Simulation summary

| Crystal | Functional | Distance to the nearest Cu atom (at its lowest site) [Å] | Height above the clean surface's outermost atom (at its lowest site) [Å] | Bader charge (at its lowest site) [e] | Magnitude of its Hirshfeld spin moment (at its lowest site) [μB] |
|---|---|---|---|---|---|
| Ta monomer on Cu(111) | r2SCAN+rVV10 | 2.37 | 1.80 | 0.67 | 1.78 |